First-principles data

HSE06-D3(BJ)//r2SCAN+rVV10 predicts that the etch step (*O)2SiF2 + HCl(g) + H2O(g) → (*O)SiClF2 + *OH + H2O(g) (HCl breaking the Si-O back bond, with H2O as the proton's relay; once the site has reacted with 1 HF) on amorphous SiO2 with an OH coverage of 4.1 nm⁻² (one Si at the site coordinated before the step to F at 1.57 and 1.58 Å and O at 1.59 and 1.61 Å, 1.45 nm² simulation cell) (remark: not checked against measurements; one patch of a glass that a learned potential made; one site of one small amorphous model; the surface is metastable, as it has a lower form) has a total co-adsorption energy of the two molecules in the initial state, negative for binding of -1.19 eV, a net reaction energy including product desorption, relative to the separated reactants of -0.03 eV, a ΔE_rxn (separated reactants → separated products, most favourable site found) of -0.11 eV, an energy of reaction from the isolated reactants to the adsorbed products, without desorption of -0.50 eV and an energy to desorb the gaseous product of 0.47 eV.